DFT results

r2SCAN+rVV10 with HSE06 band edges predicts that a cubic TiW(100) [bcc (100)]/orthorhombic MgB4(101) stack (remark: this method failed a lab check: a barrier's change between two metals on one substrate) has an n-type barrier height of 0.411 eV and a p-type barrier height of 0.263 eV.
r2SCAN+rVV10 with HSE06 band edges gives a hexagonal PtSb(10-10)/tetragonal Ga2Te5(101) stack (remark: this method failed a lab check: a barrier's change between two metals on one substrate) an n-type barrier height of 0.779 eV and a p-type barrier height of 0.716 eV.